Calculated properties

formula & symmetry & functional & result \\
\hline
Yb$_{3}$Ge$_{5}$ & #189 & r²SCAN & ρλ along the worst axis 24.9 ×10⁻¹⁶ Ω m² \\
Ba3Mg4Ag4 & Immm & r²SCAN & ρλ along the worst axis 41.0 ×10⁻¹⁶ Ω m² \\
LaGe$_{3}$ & #166 & r²SCAN & ρλ along the worst axis 20.1 ×10⁻¹⁶ Ω m² \\
NbTe2 & Fmm2 & r2SCAN+rVV10 & ρλ along the worst axis 161 ×10⁻¹⁶ Ω m²; transport spin polarization -25 % \\
Y2Ni5C3 & P4/mbm & r²SCAN & ρλ along the worst axis 46.6 ×10⁻¹⁶ Ω m² \\
hcp Co & - & r²SCAN & ρλ along the worst axis 7.47 ×10⁻¹⁶ Ω m²; transport spin polarization 50 % \\
Hf3CrAl3Ge2 & P-62m & r²SCAN & ρλ along the worst axis 26.2 ×10⁻¹⁶ Ω m² \\
La2MgCu3Ge4 & P-4m2 & r²SCAN & ρλ along the worst axis 35.4 ×10⁻¹⁶ Ω m² \\